Q: What does r2SCAN meta-GGA give for copper replacing germanium (Cu_Ge) in Ba5SnGe2 (Fmmm) (on 1 of 8 sublattice sites)?
A: The lattice constant a is 12.35 Å, the lattice constant b is 12.45 Å, the cell parameter along the c axis is 16.71 Å, the average nearest-neighbor distance at the doped site is 2.401 Å and the volume change per atom is -0.056 %.

Task: estimate the HSE06 hybrid DFT result for copper replacing aluminum (Cu_Al) in orthorhombic AgAlO2 (on 1 of 8 sublattice sites).
Answer: lattice constant a 5.448 Å, lattice constant b 6.947 Å, cell parameter along the c axis 5.468 Å, mean distance between the dopant and its 4 nearest neighbours 1.865 Å and volume change per atom 0.658 %